Computed values

single Cu adatom on Cu(110) at −3% biaxial strain by r²SCAN+rVV10 (remark: this method missed its lab check on metal adatoms) -> energy change on adsorbing an isolated atom on the surface (negative if bound) -3.703 eV